Simulation summary

Crystal & Space group & Case & Method & Remark & Result & measured \\
\hline
B4 zinc oxide & - & (11$\bar{2}$0) surface, film thickness 9.9 Å & PBE & - & calculated electronic band gap 1.24 eV & bulk ZnO (wurtzite, P63mc): band gap = 3.4 eV (300 K) \\
Nb$_2$STe$_2$Se & - & 2D form & WC & doubtful: it includes the strain energy of another functional's geometry & ΔE$_{mix}$ vs. isostructural 2D Nb$_2$SSe$_3$ and 2D Nb$_2$STe$_3$ -11.99 meV atom⁻¹ & - \\
orthorhombic MgSiN2 & Pna21 & (010) surface, 16.2 Å film & PW91 & - & electron affinity 2.50 eV & - \\
hexagonal lutetium monosulfide & #194 & - & vdW-DF2 & - & calculated electronic band gap 0.00 eV & - \\
Be4Te3Se & P-43m & - & GW (G0W0 from PBE) & - & calculated electronic band gap 2.72 eV & - \\
rock salt titanium nitride & - & - & revTPSS & - & DOS within ~0.4 eV of E$_F$ 0.410 states/eV per atom & - \\
tetragonal manganese chromite & #109 & $\mathrm{P_{O}}$ center (site 1 of 2), sublattice concentration 1/16 & PBEsol & - & a 6.006 Å; c-axis length 8.215 Å; mean dopant–neighbour distance over the 4 closest atoms 2.233 Å; volume change per atom 2.409 % & - \\
rhombohedral GaAlO$_3$ & #160 & - & PBE+D3(BJ) & - & cell volume per atom 10.4 Å³ per atom & - \\
monoclinic CdZnCl$_4$ & #12 & - & PBE+D3(BJ) & - & electron effective mass m* 0.38 mₑ & - \\
tetragonal AlInSb$_2$ & #115 & - & LDA & doubtful: it includes the strain energy of another functional's geometry & excess enthalpy over a mechanical mixture of F$\bar{4}$3m AlSb and F$\bar{4}$3m InSb 6.313 meV atom⁻¹ & - \\
A15 Mo$_3$Ir & - & - & revPBE & - & DOS within ~0.4 eV of E$_F$ 1.120 states/eV per atom & - \\
orthorhombic MnVO$_4$ & #65 & (100) surface, film thickness 12.6 Å & r²SCAN & doubtful: it includes the strain energy of another functional's geometry & γ$_{surf}$ 0.79 J m-2 & - \\
hexagonal tungsten disulfide & #194 & 2D form, 3 layers thick & SevenNet-0+D3(BJ) (machine-learned potential) & - & cleavage energy 0.53 J m-2 & - \\
triclinic TiMoWSnS$_8$ & #2 & - & r²SCAN & - & ρ$_{calc}$ 4.700 g/cc; average nearest-neighbor distance 2.427 Å; a 6.658 Å; b 6.768 Å; c-axis length 7.413 Å; average distance between Mo and its 6 nearest neighbours 2.424 Å & - \\
zinc blende SiGe & #216 & - & WC & - & cell volume per atom 21.4 Å³ per atom & - \\
Ga3Al3P4As2 & Pmm2 & neutral H interstitial, 24-atom cell, from the pure elements & PBE & - & ΔE$_f$ 1.74 eV & - \\
tetragonal WGeSi & #107 & (110) surface, film thickness 18.4 Å & PBE & doubtful: it includes the strain energy of another functional's geometry & γ$_{surf}$ 1.94 J m-2 & - \\
Ni3Al4 & P-1 & - & PW91 & - & DOS within ~0.4 eV of E$_F$ 0.496 states/eV per atom & - \\
trigonal NiAs$_2$O$_6$ & #162 & (11$\bar{2}$0) surface, film thickness 9.7 Å & PBE & - & electron affinity 6.01 eV & - \\
alpha-cristobalite silica & #92 & (001) surface, film thickness 7.0 Å & LDA & doubtful: it includes the strain energy of another functional's geometry & γ$_{surf}$ 2.22 J m-2 & SiO2 (phase not stated): mean surface energy = 0.287 J/m² (surface free energy in vacuo) \\
orthorhombic Au$_3$In & #59 & (100) surface, film thickness 7.1 Å & PBEsol & - & work function φ 4.87 eV & - \\
tetragonal FePt$_2$Ni & #123 & (110) surface, film thickness 3.8 Å & MACE-MPA-0 (machine-learned potential) & - & γ$_{surf}$ 1.97 J m-2 & - \\
InAl4Sb5 & Imm2 & (100) surface, 6.7 Å film & PET-OMat-S (machine-learned potential) & - & γ$_{surf}$ 0.50 J m-2 & - \\
MgCd4ZnSe6 & Pm & - & revTPSS & doubtful: it includes the strain energy of another functional's geometry & formation enthalpy -0.66 eV per atom & - \\
tetragonal GaAl$_4$P$_5$ & #82 & - & SevenNet-l3i5+D3(BJ) (machine-learned potential) & - & single-crystal elastic constant C44 57.84 GPa; max. Γ phonon freq. (computed cell) 412.5 cm-1; isotropic Poisson ratio (VRH) 0.304; Vickers hardness (empirical model) 6.275 GPa; polycrystalline P-wave velocity 7.350 km s⁻¹; shear sound speed (polycrystalline) 3.898 km s⁻¹ & - \\
Ta$_2$NbN$_3$ & - & (10$\bar{1}$0) slab, thickness: approx. 9 Å, indexing: ordered cell & LDA & - & work function φ 4.92 eV & - \\
hexagonal WMoSb$_2$ & #187 & (11$\bar{2}$0) surface, film thickness 5.4 Å & PBE & - & DOS within ~0.2 eV of E$_F$ 0.621 states/eV per atom & - \\
CdI2-type magnesium bromide & - & $\mathrm{Te_{Br}}$ center, (0001)-oriented, in-plane biaxial strain of -0.5%, 1 of 18 sites doped & PET-OMat-S+D3(BJ) (machine-learned potential) & - & energy of substitution 3.18 eV & - \\
HfSSe & - & sheet & PBE & - & electron affinity 4.98 eV & - \\
cubic cadmium sulfide & #216 & (110) surface, film thickness 6.2 Å & PBEsol & - & E$_{vac}$ − E$_{VBM}$ 5.87 eV & CdS (phase not stated): ionisation energy = 6.7 eV (single crystal, (110) face, 1x1 surface) \\
rhombohedral RhCo & #166 & - & LDA (VWN) & - & DOS within ~0.2 eV of E$_F$ 1.595 states/eV per atom; average Fermi velocity 3.435 10⁵ m/s; DOS spin polarization near E$_F$ -20.06 %; largest on-site spin moment 1.791 μ_B & - \\
monoclinic AlIn$_7$P$_6$As$_2$ & #5 & - & HSEsol & - & calculated electronic band gap 1.12 eV & - \\